Task: estimate the r2SCAN on a learned potential's paths result for Zn migration by the vacancy mechanism in Zn3BeS4 [I-42m] (charge: 2, path: the easiest).
Answer: diffusion barrier 1.11 eV

Q: What does r2SCAN with HSE06 band edges give for a nitrogen-for-oxygen substitution (N_O) in anhydrite (CaSO₄) (at (x, y, z) = (0.17, 0.51, 0.25), Wyckoff 8g) (remark: further charges may be stable)?
A: The no. of unpaired e⁻ (charge 0) is 1 and the no. of unpaired e⁻ (charge -1) is 0.00.

Q: What does HSE06 give for an oxygen vacancy defect (Vac_O) in kyanite-type Al₂GeO₅ (site multiplicity 2, Wyckoff letter i, coordinates 0.25, 0.51, 0.73) (remark: further charges may be stable)?
A: The (+2/0) thermodynamic transition level above the valence band edge is 2.65 eV and the (+2/0) thermodynamic transition level below the conduction band edge is 3.38 eV.

Task: estimate the r²SCAN result for the (101) surface of Y₂Co₂Cu [Immm] (terminated by half a plane of Cu over Y).
Answer: magnetic moment within the atomic spheres of the uppermost Co atoms 1.52 μ_B

Q: What does r2SCAN+rVV10 with HSE06 band edges give for a nitrogen-for-tellurium substitution (N_Te) in Ba₅SnTe₆ [C2/m] (site multiplicity 4, Wyckoff letter i, coordinates 0.26, 0, 0.74) (remark: further charges may be stable)?
A: The no. of unpaired e⁻ (charge +3) is 0.00, the no. of unpaired e⁻ (charge 0) is 1 and the no. of unpaired e⁻ (charge -1) is 0.00.

Task: estimate the r2SCAN+rVV10 with HSE06 band edges result for F vacancy in C32H28F6N8O4Zn [P-1] (site 2i at 0.5 1.0 0.66, in equilibrium with the phases into which the crystal would decompose).
Answer: formation energy E_f of the defect with charge +1 for a Fermi level at the top of the valence band -0.24 eV, formation energy E_f of the defect with charge 0 for a Fermi level at the top of the valence band 0.69 eV and formation energy E_f of the defect with charge -1 for a Fermi level at the top of the valence band 4.45 eV

Q: What does r2SCAN+U give for the (110) surface of cubic KMnF₃ (terminated by half a plane of F over KMnF)?
A: The surface energy σ is 0.6 J m⁻².

Q: What does r2SCAN with HSE06 band edges give for a silicon vacancy defect (Vac_Si) in Be₂Si₂As₃P [C2] (remark: further charges may be stable)?
A: The FWHM at 300 K of the luminescence from electron capture by a centre of charge +1 is 0.31 eV.

Task: estimate the r2SCAN+U result for the (010) surface of NaMn₂H₂Si₃BO₁₁ [P-1] (terminated by O over 2 O).
Answer: perpendicular relaxation of the outermost oxygen atoms away from the slab's central plane 0.15 Å

Q: What does HSE06 give for the oxygen-vacancy pair (O_As–Vac_As) in zinc-blende AlAs [F-43m] (remark: the host may rearrange around O_As–v_As(+2); the host may rearrange around O_As–v_As(+1); O_As–v_As can rearrange into a lower defect)?
A: The (+2/+1) thermodynamic transition level above the valence band edge is 0.75 eV and the (+2/+1) thermodynamic transition level below the conduction band edge is 1.34 eV.

Q: What does HSE06 give for C migration by the interstitial mechanism in GeO2 (α-quartz, charge 0) (remark: this method missed its lab check)?
A: The migration energy barrier in the [0 0 1] direction is 2.77 eV.

Q: What does r2SCAN+rVV10 with HSE06 band edges give for the silicon self-interstitial (Siᵢ) in GeSiS₃ [P2₁/c]?
A: The E_ZPL (electron capture, initial charge +2) is 1.50 eV, the reorganisation energy λ for electron capture by a centre of charge +2 is 0.71 eV, the mean phonon energy ħω for electron capture at q = +2 is 14 meV, the lower-bound Huang-Rhys factor for capture of an electron by the defect with charge +2 is 51.2, the classical energy barrier to non-radiative electron capture by the defect in charge state +2 is 0.22 eV and the peak photon energy emitted if electron capture by the +2 charge state is radiative is 0.78 eV.